{"formula": "LiCuTe", "sg": "P63mc", "xc": "r2SCAN+rVV10", "formation energy [eV/atom]": -0.6}
{"formula": "0.8 µm of Al2AsSb, doped to 1e15 cm⁻³", "xc": "VASP (mBJ)", "remark": "an upper limit", "log10 of the tunnelling current at breakdown [A/cm²]": -20}
{"formula": "NaTl₂CoCl₆", "sg": "Fm-3m, cubic", "xc": "r2SCAN+rVV10", "volume [Å³/atom]": 24}
{"formula": "LiOsP", "sg": "P4/nmm, tetragonal", "case": "(001)-oriented surface", "xc": "r2SCAN+rVV10", "surface energy [J/m2]": 0.5}
{"formula": "KSrAl₅Ge", "sg": "P4/nmm, tetragonal", "xc": "r2SCAN+rVV10", "computed band gap [eV]": 0.0}
{"formula": "SrPtSi", "sg": "P2₁3, cubic", "case": "(100)-oriented surface", "xc": "r2SCAN", "work function [eV]": 3.3}
{"formula": "1T-VS₂", "case": "(0001)-oriented surface", "xc": "PBE", "surface energy [J/m2]": 0.0}
{"formula": "Na2ThTe3", "sg": "C2/m", "xc": "HSE06", "computed band gap [eV]": 2.3}